DyMn2O5 (Pbam): calculated and measured properties

Density
- calculated, r2SCAN+U: 6.7 g/cm³
- expt.: 6.5 g/cm³ (pycnometry)
- expt.: 6.6 g/cm³ (X-ray)